First-principles data

We ran scalar-relativistic ωB97M-V on a neutral Sr atom interacting with a neutral Ru atom in vacuum (lowest electronic state found, classical scattering by the repulsive part of the potential, by centre-of-mass energy) (remark: not checked against measurements) and found that its momentum transfer cross-section σ_mt at a collision energy of 100 eV is 4.54 Å², its momentum transfer cross-section σ_mt at a collision energy of 300 eV is 3.00 Å², its momentum transfer cross-section σ_mt at a collision energy of 1000 eV is 1.70 Å² and its momentum transfer cross-section σ_mt at a collision energy of 3000 eV is 0.888 Å².